Calculated properties

Task: estimate the PBEsol on HSE06 geometries result for an O vacancy (charge +2; 6.7 Å into the amorphous Al2O3 from the interface; nearest its centre are Al at 2.2 Å, O at 2.3 Å and O at 2.5 Å) in a stack of Al₂O₃-on-silicon system with (001) substrate orientation (remark: atoms' shifts narrowly missed their lab check; one small model of the interface; includes a wider rearrangement of the stack; atoms move off their sites).
Answer: initial-state Al 2p binding energy shift due to the defect, for a single atom 2.2 Å from the defect centre 1.70 eV, initial-state O 1s binding energy shift due to the defect, for a single atom 2.3 Å from the defect centre 0.58 eV, initial-state O 1s binding energy shift due to the defect, for a single atom 2.5 Å from the defect centre 0.79 eV, initial-state O 1s binding energy shift due to the defect, for a single atom 2.6 Å from the defect centre 1.14 eV, initial-state Al 2p binding energy shift due to the defect, for a single atom 2.7 Å from the defect centre 0.84 eV and defect-induced initial-state O 1s binding-energy shift for one atom 2.7 Å from the defect center (lower-valued of 2 site types at that distance) 0.80 eV

Task: estimate the RPBE result for diffusion of the interstitial O in bulk CoSi2 (remark: the same calculation in r2SCAN missed its lab check).
Answer: activation energy for migration 0.88 eV